Calculated properties

With PBEsol on r2SCAN+rVV10 geometries, we obtain for a freestanding rutile-type TiO₂ (P42/mnm) nanosheet with (001) faces and a thickness of 16 cation layers (unpassivated) (remark: not checked against measurements; these methods wrongly put other TiO2 phases below rutile) an energy above the bulk P42/mnm rutile phase of 221.3 meV per cation.

With r2SCAN+rVV10, we obtain for the etch step F2(g) → 2 F (together on 1 Se) (F2 breaking its F-F bond) on monolayer WSe2 (1.51 nm² cell) (remark: not checked against measurements) an energy change from the separated reactants to the product of -2.04 eV.

With RPBE//r2SCAN+rVV10, we obtain for the reaction BH3(g) → BH2* + H* (dissociative adsorption) at the two atoms of one dimer (bare Si and bare Si) on clean Si(001)-2×1 (2.36 nm² cell) (remark: not checked against measurements) a ΔE_ads before reaction (negative if bound) of -1.64 eV and an energy change on going from the separated reactants to the product of -1.61 eV.

Calculations on oxygen vacancy in TiN(001)/m-HfO₂(010)/TiN(001) stack (+3.7 O/nm²) (N = 9.4×10¹³ cm⁻², 2.0 Å from the electrode's outermost plane at interface 1, site with 2 Hf and 1 Ti bonds) with GGA-PBEsol (remark: one site in one model; only metastable here; includes a wider rearrangement of the stack; only its sign was checked against measurements) yield a shift in electron barrier height (positive if the EWF increases) of -0.29 eV.